Simulation summary

HSE06-D3//r²SCAN+rVV10 gives SnCl4 on mono-Cl-terminated Si(100)-(2×1), both dimer atoms carrying one Cl each (0.85 intact molecules per nm²) (remark: not checked against measurements) an adsorption energy (negative if bound) of -0.42 eV.
ωB97M-V//r²SCAN+rVV10 predicts that C2H6 adsorbed on amorphous SiO2 with 4.1 Si-CH3 per nm² (coverage 0.69 per nm², intact) (remark: not checked against measurements; one small patch, and a learned potential made the glass) has an adsorption energy (negative if bound) of -0.35 eV.
HSE06-D3//r²SCAN+rVV10 predicts that trisilylamine adsorbed on amorphous Al2O3 with 7.2 OH per nm² (coverage 0.90 per nm², intact) (remark: not checked against measurements; one small patch, and a learned potential made the glass; the surface is metastable, as it has a lower form) has an adsorption energy (negative if bound) of -1.03 eV.
rev-vdW-DF2//r²SCAN+rVV10 predicts that Si(OEt)4 adsorbed on fluorinated monoclinic HfO2(001), with 7.6 bridging F per nm² (coverage 0.95 per nm², intact) (remark: not checked against measurements; one of several forms of this termination; the surface is metastable, as it has a lower form; at best metastable, as a reacted form is lower in r2SCAN+rVV10) has an adsorption energy (negative if bound) of -1.55 eV.
optB88-vdW//rev-vdW-DF2 gives C2H2(ads) on Mo(110) (remark: the same calculation in rev-vdW-DF2 missed its lab check) an adsorption energy E_ads (negative = bound) of -3.98 eV and a formation energy referenced to gas-phase CH4 and H2 of 0.45 eV.
ωB97M-V//r²SCAN+rVV10 gives pyridine adsorbed on Si0.5Ge0.5(100)-(2×1), with one Cl on each dimer atom (coverage 0.82 per nm², intact) (remark: not checked against measurements; one random arrangement of the alloy; a bond of the surface opens) an adsorption energy (negative if bound) of -0.68 eV.
optB88-vdW//rev-vdW-DF2 predicts that SiH3N(CH3)2 adsorbed on Si-terminated hexagonal MoSi2(10-11) (remark: the same calculation in rev-vdW-DF2 missed its lab check) has an adsorption energy E_ads (negative = bound) of -0.76 eV and an E_form using CH4, NH3, SiH4 and H2 gases as references of 0.82 eV.
r²SCAN+rVV10 in VASP gives SiMe3(NEt2) adsorbed on 4H-SiC(0001), with one OH on each top Si atom (1.02 intact molecules per nm²) (remark: not checked against measurements; an idealized termination) an adsorption energy (negative if bound) of -0.64 eV.
RPBE//rev-vdW-DF2 predicts that cyclic CH2CH2CH2CHCH adsorbed on the Ir(211) surface (remark: the same calculation in rev-vdW-DF2 missed its lab check) has an adsorption energy E_ads (negative = bound) of -1.04 eV and a formation energy referenced to gas-phase CH4 and H2 of 4.33 eV.
r²SCAN+rVV10//rev-vdW-DF2 predicts that Rh(C5H7O2)(CO)2 adsorbed on rhodium (111) (acac: acetylacetonate) (remark: the same calculation in rev-vdW-DF2 missed its lab check; the slab's lower magnetic state isn't used) has an adsorption energy E_ads (negative = bound) of -3.95 eV and a formation energy (reference phases: Rh(s), CH4(g), H2O(g), H2(g)) of 7.03 eV.
r²SCAN+rVV10 gives SiH3(NMe2) adsorbed on TiN(111), with a full layer of O in the places of the next N (coverage 1.08 per nm², intact) (remark: not checked against measurements; an idealized termination; a bond of the surface opens) an adsorption energy (negative if bound) of -0.97 eV.
rev-vdW-DF2 predicts that AlH3(N(CH3)3) adsorbed on Al-terminated Al3Ta(110) (remark: this method missed its lab check) has an adsorption energy E_ads (negative = bound) of -1.60 eV and a formation energy (reference phases: Al(s), CH4(g), NH3(g), H2(g)) of 1.01 eV.
HSE06-D3//r²SCAN+rVV10 predicts that RuCpEt(CO)2 adsorbed on hydroxylated anatase TiO2(001), with 4.7 terminal OH per nm² (0.78 intact molecules per nm²) (remark: not checked against measurements; the real surface's reconstruction is left out) has an adsorption energy (negative if bound) of -0.98 eV.
RPA@PBEsol//r²SCAN+rVV10 gives Cl atom adsorbed on the clean Ru(0001) surface (coverage of 0.99 × 10¹⁴ cm⁻²) (remark: not checked against measurements) an adsorption energy (negative if bound) of -3.53 eV.
optB88-vdW//rev-vdW-DF2 predicts that adsorbed AlH2I on the Al-terminated γ-TiAl(110) surface (remark: the same calculation in rev-vdW-DF2 missed its lab check; a bond is so stretched that an adsorbate may be little more than its pieces) has an adsorption energy E_ads (negative = bound) of -2.19 eV and an energy of formation from Al(s), HI(g) and H2(g) of -2.44 eV.
r²SCAN+rVV10//rev-vdW-DF2 predicts that SiCl4(ads) on Co(0001) (remark: the same calculation in rev-vdW-DF2 missed its lab check) has an adsorption energy E_ads (negative = bound) of -0.54 eV and a formation energy (gas-phase references: HCl, SiH4, H2) of -3.87 eV.